First-principles data

Task: estimate the r2SCAN+rVV10 result for monoclinic Sr$_{3}$Sn$_{4}$As$_{4}$ (space group C2/m).
Answer: bulk modulus B 46 GPa

Task: estimate the r2SCAN result for trigonal tin ditelluride (space group P$\bar{3}$m1).
Answer: bulk modulus B 20 GPa

Q: What does r2SCAN give for orthorhombic RhPtGa (space group Pnma)?
A: The bulk modulus B is 224 GPa.

Q: What does r2SCAN+rVV10 give for monoclinic VO$_{2}$F·H$_{2}$O (space group Pc)?
A: The bulk modulus B is 38 GPa.

Q: What does r2SCAN give for tetragonal thorium(IV) silicate (space group I4$_{1}$/a)?
A: The bulk modulus B is 205 GPa.

Q: What does r2SCAN give for hexagonal Ti$_{4}$Au$_{4}$N$_{3}$ (space group P$\bar{6}$m2)?
A: The bulk modulus B is 194 GPa.

Task: estimate the r2SCAN+rVV10 result for rhombohedral SrCaO$_{2}$ (space group R$\bar{3}$m).
Answer: bulk modulus B 107 GPa

Task: estimate the r2SCAN+rVV10 result for rhombohedral WSi$_{2}$N$_{4}$ (space group R3m).
Answer: bulk modulus B 142 GPa

Task: estimate the r2SCAN+rVV10 result for monoclinic PaO(CO$_{3}$)(OH) (space group P2$_{1}$).
Answer: bulk modulus B 76 GPa

Q: What does r2SCAN give for Cs2Pt4Ge3Si (space group Pnma)?
A: The bulk modulus B is 41 GPa.

Task: estimate the r2SCAN+U+rVV10 result for monoclinic TlGd$_{2}$CuO$_{4}$ (space group P2$_{1}$/m).
Answer: bulk modulus B 51 GPa

Q: What does r2SCAN+rVV10 give for cubic Cd$_{16}$TeS$_{15}$ (space group Im$\bar{3}$m)?
A: The bulk modulus B is 84 GPa.

Q: What does r2SCAN give for rhombohedral CsSc$_{2}$Zr$_{2}$N$_{5}$ (space group R$\bar{3}$m)?
A: The bulk modulus B is 156 GPa.

Task: estimate the r2SCAN result for LaTi3VN5 (space group Pmmn).
Answer: bulk modulus B 221 GPa

Q: What does r2SCAN give for Mn31ReN32 (space group Pm-3m)?
A: The bulk modulus B is 210 GPa.

Task: estimate the PBEsol result for tetragonal YScSi (space group I4/mmm).
Answer: bulk modulus B 78 GPa

Task: estimate the r2SCAN result for hexagonal Ta$_{2}$In$_{2}$C (space group P6$_{3}$/mmc).
Answer: bulk modulus B 144 GPa

Task: estimate the r2SCAN result for orthorhombic W$_{10}$Re$_{2}$GeSi (space group Pmma).
Answer: bulk modulus B 305 GPa

Task: estimate the r2SCAN+rVV10 result for CsAgHfTe3 (space group P21/m).
Answer: bulk modulus B 26 GPa

Task: estimate the r2SCAN+rVV10 result for CaTe (space group P63/mmc).
Answer: bulk modulus B 32 GPa
Experimentally, CaTe (NaCl type, Fm-3m) has a bulk modulus of 42 GPa (mean cation polyhedral modulus, equals crystal's by symmetry).

Q: What does r2SCAN give for orthorhombic ScZr$_{3}$Si$_{5}$Sb (space group Cmcm)?
A: The bulk modulus B is 123 GPa.

Task: estimate the r2SCAN result for triclinic TiNi$_{8}$Rh$_{3}$Pt$_{5}$Zn$_{2}$Al$_{13}$ (space group P1).
Answer: bulk modulus B 188 GPa

Task: estimate the r2SCAN result for hexagonal MoAlB$_{4}$ (space group P6/mmm).
Answer: bulk modulus B 244 GPa

Q: What does r2SCAN+rVV10 give for monoclinic RbSiF$_{5}$ (space group Cm)?
A: The bulk modulus B is 8 GPa.

Q: What does r2SCAN+rVV10 give for tetragonal GeSi$_{3}$ (space group P$\bar{4}$m2)?
A: The bulk modulus B is 93 GPa.

Task: estimate the r2SCAN result for FeNiBeSi (space group F-43m).
Answer: bulk modulus B 198 GPa

Q: What does r2SCAN give for cubic Pr$_{3}$Ni$_{3}$Sb$_{4}$ (space group I$\bar{4}$3d)?
A: The bulk modulus B is 80 GPa.

Q: What does r2SCAN give for trigonal Co$_{8}$Ir$_{15}$Zn$_{9}$ (space group P3m1)?
A: The bulk modulus B is 245 GPa.

Q: What does r2SCAN give for rhombohedral Sc$_{2}$HfGeSe$_{6}$ (space group R$\bar{3}$)?
A: The bulk modulus B is 43 GPa.

Q: What does r2SCAN+rVV10 give for rhombohedral Li$_{3}$InO$_{3}$ (space group R$\bar{3}$)?
A: The bulk modulus B is 108 GPa.

Q: What does r2SCAN give for tetragonal RbGa$_{2}$TiSbO$_{8}$ (space group P4$_{2}$/m)?
A: The bulk modulus B is 142 GPa.

Q: What does r2SCAN give for SnTaS4 (space group P3m1)?
A: The bulk modulus B is 32 GPa.